We ran r²SCAN+U on CuMnVO4 (Cmcm) and found that its calculated bandgap energy is 1.25 eV. When rhombohedral BiFeO3 (R3c) is calculated with r²SCAN+U, with HSE06's ε∞, the max. Gamma-point phonon frequency (incl. LO/TO splitting) is 654 cm⁻¹ and the Δn(0) is 1.856. When Cd3I2 (Fddd) is calculated with HSE, the calculated bandgap energy is 1.21 eV. When CsCu3TiSe4 (P21/m) is calculated with r²SCAN+rVV10, the density is 5.29 g/cm3, the formation energy ΔE_cp relative to the most competing phases is -10 meV atom⁻¹ and the cohesive energy is 4.08 eV atom⁻¹. When YRh2Zn3 (P6/mmm) is calculated with r²SCAN, the total magnetic moment per atom is 0.00 μ_B/atom. We ran r²SCAN+rVV10 on Ag2BeSnTe4 (I-42m) and found that its E_form is -0.18 eV atom⁻¹. We ran r²SCAN+DMFT at 600 K with J = 1.1 eV and a fixed double counting, paramagnetic, with an assumed rate for phonons on Tb2Fe3Al (R-3m) (j: 1.1, double counting: fixed, bands: r2scan, kelvin: 600) and found that its DMFT-calculated dc resistivity in the PM phase at 600 K is 121 μΩ-cm. Experimentally, YB4 (P4/mbm) has a formation enthalpy of -261.7 kJ/mol (UB4 type, 298 K, reaction calorimetry with Pt). We ran r²SCAN on YB4 (P4/mbm) and found that its E_form is -0.66 eV atom⁻¹. We ran r²SCAN on MnGe2Te4 (R-3m) and found that its C*_ab is 3, its lightness L* is 71.4, its color coordinate a* is -1, its color coordinate b* is -2, its lowest of the three principal plasma energies is 0.84 eV and its median-to-maximum ratio of the plasma frequencies along the three principal axes is 0.69. When Cs2ZnI4 (Pnma) is calculated with r²SCAN, the total magnetic moment per atom is 0.00 μ_B/atom. When Zr3Sn4Sb2 (C2) is calculated with r²SCAN, the total magnetic moment per atom is 0.00 μ_B/atom. When AlTe (P6_3/mmc) is calculated with r²SCAN+rVV10, the largest principal value of the r2SCAN BTE lattice thermal conductivity tensor at 300 K is 24.44 W m-1 K-1.